Simulation summary

BEEF-vdW predicts that Sr3Al2As3P in C2 (+2.4% uniaxial strain along [100]) has a calculated E_g of 1.33 eV.

PBEsol+U predicts that Fr2CuAgO4 in Amm2 has a S-wave velocity of the polycrystalline material of 1.335 km/s and an elastic Debye temperature θ_D of 155.6 K.

DFT (LDA) gives γ-MoC (+1% biaxial strain in the (0001) plane) (remark: without LO-TO splitting) a highest phonon wavenumber at q = 0 (without LO–TO splitting) of 613 cm^-1.

DFT-PBEsol predicts that Fe2As2O7 in C2/m (on the lattice of Fe2P2O7) (remark: without LO-TO splitting) has a highest phonon wavenumber at q = 0 (without LO–TO splitting) of 901 cm^-1.

DFT-PBEsol gives Ti3Ni2Ga in P4/mmm an E_f of -0.42 eV/atom.

DFT-HSE06 gives Cd2HgSTe2 in Imm2 a calculated minimum direct band gap of 0.887 eV.

DFT-r2SCAN gives MgY2SiO6 in I4/m (on the lattice of MgLa2SiO6) (remark: without LO-TO splitting) a highest phonon wavenumber at q = 0 (without LO–TO splitting) of 732 cm^-1.

DFT (LDA) predicts that Mg4P6As12S in I-43m has a V/N of 25.2 Å³ per atom.

LAK predicts that rock-salt TiN in Fm-3m (+1% biaxial strain in the (111) plane) has a DOS within ~0.2 eV of E_F of 0.436 states/eV per atom, a mean carrier speed at the Fermi energy of 6.897 10⁵ m/s, a strain-induced change in total energy of 3.901 meV atom⁻¹ and a half-trace of the in-plane stress tensor (compression negative) of 5.778 GPa.

DFT-PBEsol gives K2PtS2 in Cmc21 (at 1 GPa) a lowest zone-center optical phonon frequency (negative if imaginary) of 22.40 cm^-1, an ε_∞ (isotropic average) of 5.470 and a long-wavelength index of refraction (isotropic average) of 2.339.

DFT-r2SCAN predicts that Y2CN2O2 in P-3m1 (+6.75% shear strain between [11-20] and [1-100]) has a calculated minimum direct band gap of 4.311 eV.

DFT-PBEsol predicts that ordered Cs0.5Rb0.5K2TeH in I4/mmm (-4.5% uniaxial strain along [110]) (remark: without LO-TO splitting) has a highest phonon wavenumber at q = 0 (without LO–TO splitting) of 842 cm^-1.

DFT-PBEsol gives CdSnCl6 in R-3 a K_0 of 25 GPa.

DFT-PBEsol gives BaSrSeSO8 in P3m1 a lowest zone-center optical phonon frequency (negative if imaginary) of -64.30 cm^-1, an ε_∞ (isotropic average) of 2.601, a long-wavelength index of refraction (isotropic average) of 1.613 and a n_e − n_o of -0.030.

DFT-r2SCAN predicts that Nb4Au in Fmmm has a DOS within ~0.4 eV of E_F of 0.900 states/eV per atom and a highest zone-center phonon frequency of the computed cell of 237.4 cm^-1.

PET-OMAD-S (machine-learned potential) predicts that MgLiCuSnSe4 in I-4 has an elastic stiffness coefficient c44 of 20.98 GPa, a highest zone-center phonon frequency of the computed cell of 363.1 cm^-1, a ΔH_mix relative to MgCu2SnSe4 (I-4) and MgLi2SnSe4 (I-4) of 7.864 meV atom⁻¹, a Poisson's ratio (Voigt–Reuss–Hill average) of 0.336, an isotropic aggregate V_P of 3.812 km/s and a S-wave velocity of the polycrystalline material of 1.894 km/s.